Calculated properties

Crystal	Symmetry	Theory	Bulk modulus K [GPa]
CsK2F3	P-3m1	PBEsol	30
Mg2SnSiAs4	I-4	PBEsol	56
Sc2In2AlN5	R3m	PBEsol	205
Pb3CdTe4	C2/m	PET-OMAD-S (machine-learned potential)	43